DFT results

compound	symmetry	case	functional	result
Sr2Pt3PdSi4	P-4m2	neutral Pd-on-Si antisite (site 1 of 3), 30-atom cell	SOGGA	mean density of states in a window of roughly ±0.4 eV centred on E_F 0.517 states/eV per atom
Nb5V3C3N5	P3m1, trigonal	O_{N} defect (site 3 of 5), 20% O doping	v2-sregTM	mean density of states in a window of roughly ±0.4 eV centred on E_F 0.396 states/eV per atom
Fe2PtPd	P2/m, monoclinic	Zn_{Pt} defect, 1 in every 8 substituted	DFT-PBEsol	mean density of states in a window of roughly ±0.4 eV centred on E_F 0.743 states/eV per atom; near-E_F spin polarization -46.31 %; total magnetic moment per cell 50.65 Bohr magnetons; maximum local spin moment 2.896 Bohr magnetons
Sb3AsAg4Se8	R-3m, rhombohedral	-	DFT (LDA)	mean density of states in a window of roughly ±0.4 eV centred on E_F 0.199 states/eV per atom
Mg3Y3Pt2Al	P31m, trigonal	-	DFT-r2SCAN	mean density of states in a window of roughly ±0.4 eV centred on E_F 0.649 states/eV per atom
Ca3As2P	P-62m, hexagonal	V_{Ca}⁰ defect (site 2 of 2), 36 atoms/cell	DFT-PBEsol	mean density of states in a window of roughly ±0.4 eV centred on E_F 0.270 states/eV per atom
Zr2Sn	Pnma, orthorhombic	Zr_{i}⁰ defect, 24 atoms/cell	HSE12s	mean density of states in a window of roughly ±0.4 eV centred on E_F 0.625 states/eV per atom
KLaFe2O6	P4/mmm	Zn substituting for Fe, 1 in 8	DFT-PBEsol	mean density of states in a window of roughly ±0.4 eV centred on E_F 0.244 states/eV per atom; near-E_F spin polarization -24.31 %; total magnetic moment per cell 22.04 Bohr magnetons; maximum local spin moment 2.510 Bohr magnetons
Zr2Pd9Al	P4/mmm, tetragonal	Sc_{Zr} defect, 1 in every 4 substituted	HSE03	mean density of states in a window of roughly ±0.4 eV centred on E_F 0.264 states/eV per atom
Mg3Ni2Ga	Fd-3m, cubic	Ge_{Ga} defect, 1 in every 4 substituted	DFT-HSE06	mean density of states in a window of roughly ±0.4 eV centred on E_F 0.334 states/eV per atom
cubic Laves phase NbCr2	-	Hf_{Cr} defect, 6.25% Hf doping	DFT-PBEsol	mean density of states in a window of roughly ±0.4 eV centred on E_F 1.006 states/eV per atom
CoNiMn2	P4/mmm	-	DFT-r2SCAN	mean density of states in a window of roughly ±0.4 eV centred on E_F 0.497 states/eV per atom; near-E_F spin polarization 49.69 %; maximum local spin moment 3.490 Bohr magnetons
YCu2Zn	Pnma	neutral Y-on-Cu antisite (9-fold site), 32-atom cell	DFT-PBEsol	mean density of states in a window of roughly ±0.4 eV centred on E_F 0.540 states/eV per atom
CoSn2	I4/mcm, tetragonal	Hf_{Co} defect, 1 in every 8 substituted	revTPSS	mean density of states in a window of roughly ±0.4 eV centred on E_F 0.593 states/eV per atom
Nb2CN	Cmc2_1, orthorhombic	-	DFT-HSE06	mean density of states in a window of roughly ±0.4 eV centred on E_F 0.424 states/eV per atom
Ba2Ga3Si	Fmmm, orthorhombic	V_{Ga}⁰ defect (site 1 of 2), 24 atoms/cell	DFT (LDA)	mean density of states in a window of roughly ±0.4 eV centred on E_F 0.596 states/eV per atom